With DFT-HSE06, we obtain for N on O's site next to Zr on Hf's site in HfO2 in Pca21 (charge 0, spin 1/2, on the O site with 3 Hf at a mean 2.10 Å, about C1 symmetry, nucleus: Hf with 6 O at 2.04 to 2.26 Å and 1 N at 2.18 Å, 2.18 Å from the atom with the most spin) (remark: the electron may be partly the host's own; the isotropic part lacks core polarization) an isotropic ¹⁷⁷Hf hyperfine coupling a of -20.9 MHz and an axial ¹⁷⁷Hf hyperfine coupling b (A∥ = a + 2b) of -0.45 MHz.